Calculated properties

r2SCAN gives Ba$_{4}$InGe (P$\bar{1}$) a volume of 43.8 Å³/atom.
r2SCAN gives BaPd$_{4}$In$_{2}$ (I4/mcm) a volume of 20.9 Å³/atom.